DFT results

| Compound | Symmetry | Method | Remark | Result |
|---|---|---|---|---|
| KPdPuS3 | Cmcm | HSE06 | - | calculated least direct gap 1.19 eV |
| CuTcI6 | C2/m | HSE06 | - | calculated least direct gap 0.71 eV |
| Rb2HgB9Se9 | P-1 | r2SCAN | - | calculated least direct gap 2.30 eV; calculated band gap with spin-orbit coupling 2.28 eV |
| Rb3NdDy2S6 | C2/m | HSE06 | 4f levels left out | calculated least direct gap 3.53 eV |
| Rb2NaAsBr6 | P21/c | HSE06 | - | calculated least direct gap 3.64 eV; calculated band gap with spin-orbit coupling 3.37 eV |
| K5OIBr2 | Immm | HSE06 | - | calculated least direct gap 2.54 eV; calculated band gap with spin-orbit coupling 2.54 eV; calculated least direct gap with spin-orbit coupling 2.54 eV |
| Na3Ba2PaS6 | C2/m | HSE06 | - | calculated least direct gap 3.25 eV; calculated band gap with spin-orbit coupling 3.17 eV; calculated least direct gap with spin-orbit coupling 3.18 eV |
| Li2HgSiO4 | I-42m | HSE06 | - | calculated least direct gap 3.77 eV; calculated band gap with spin-orbit coupling 2.69 eV; calculated least direct gap with spin-orbit coupling 3.74 eV |
| Tl2CdUS4 | P2/m | HSE06 | - | calculated least direct gap 2.18 eV |
| Tl3CeU2Te6 | C2/m | HSE06 | - | calculated least direct gap 1.38 eV |
| C16H12Cl2OS | P21 | HSE06 | - | calculated least direct gap 2.28 eV; calculated band gap with spin-orbit coupling 2.15 eV |
| zinc phosphorus triselenide | R-3 | GW (G0W0 from r²SCAN) | - | calculated least direct gap 2.72 eV; quasiparticle weight at valence top 0.77; quasiparticle weight at conduction bottom 0.79; calculated band gap with spin-orbit coupling 2.45 eV; calculated least direct gap with spin-orbit coupling 2.63 eV |
| CuRuO3F | P-1 | HSE06 | - | calculated least direct gap 2.28 eV |
| Cs4RbAt5 | Immm | r²SCAN+rVV10 | - | calculated least direct gap 3.62 eV; calculated band gap with spin-orbit coupling 2.81 eV; calculated least direct gap with spin-orbit coupling 2.81 eV |
| Hg2Ni2OF6 | Fd-3m | HSE06 | - | calculated least direct gap 2.10 eV; calculated band gap with spin-orbit coupling 2.00 eV |
| MnScInTe3 | Cmcm | HSE06 | - | calculated least direct gap 1.35 eV; calculated band gap with spin-orbit coupling 1.17 eV |
| Li6CaCl8 | Fm-3m | HSE06 | - | calculated least direct gap 7.39 eV; calculated band gap with spin-orbit coupling 7.35 eV |
| C17H15BrOS | P21 | HSE06 | - | calculated least direct gap 3.40 eV; calculated band gap with spin-orbit coupling 3.32 eV |
| NaLi2GaSb2 | Pmc21 | r2SCAN | - | calculated least direct gap 0.19 eV; calculated band gap with spin-orbit coupling 0.00 eV |
| H2Te2O3F4 | Fdd2 | HSE06 | - | calculated least direct gap 6.15 eV; calculated band gap with spin-orbit coupling 6.02 eV; calculated least direct gap with spin-orbit coupling 6.02 eV |
| C13H14N4OS | P21 | HSE06 | - | calculated least direct gap 3.85 eV; calculated band gap with spin-orbit coupling 3.81 eV |
| parawollastonite (calcium metasilicate) | - | HSE06 | - | calculated least direct gap 6.73 eV; calculated band gap with spin-orbit coupling 6.71 eV |
| Ag5AsSe4 | P1 | HSE06 | - | calculated least direct gap 1.54 eV; calculated band gap with spin-orbit coupling 1.52 eV |
| Rb2LiGdCl6 | Fm-3m | r²SCAN+rVV10 | - | calculated least direct gap 4.31 eV |
| RbAgRe2O8 | C2/m | HSE06 | - | calculated least direct gap 4.25 eV; calculated band gap with spin-orbit coupling 4.16 eV; calculated least direct gap with spin-orbit coupling 4.19 eV |
| FrAcF4 | P4/mmm | r2SCAN | - | calculated least direct gap 6.35 eV; calculated band gap with spin-orbit coupling 6.03 eV; calculated least direct gap with spin-orbit coupling 6.16 eV |
| La2NiZrS5 | Cmc21 | HSE06 | - | calculated least direct gap 0.47 eV; calculated band gap with spin-orbit coupling 0.48 eV; calculated least direct gap with spin-orbit coupling 0.48 eV |
| Tl3Cu2F7 | I4/mmm | HSE06 | - | calculated least direct gap 3.30 eV |
| TlHgVCl4 | P21/m | r²SCAN+U+rVV10 | - | calculated least direct gap 1.92 eV; calculated band gap with spin-orbit coupling 1.84 eV |
| PbBi2CdO6 | R3 | HSE06 | - | calculated least direct gap 3.04 eV; calculated band gap with spin-orbit coupling 2.87 eV; calculated least direct gap with spin-orbit coupling 2.93 eV |
| C4H2Ag2O4 | P21/c | HSE06 | - | calculated least direct gap 3.12 eV; calculated band gap with spin-orbit coupling 3.03 eV |
| Ba3SrBiO6 | R-3 | HSE06 | - | calculated least direct gap 1.77 eV; calculated band gap with spin-orbit coupling 1.43 eV; calculated least direct gap with spin-orbit coupling 1.77 eV |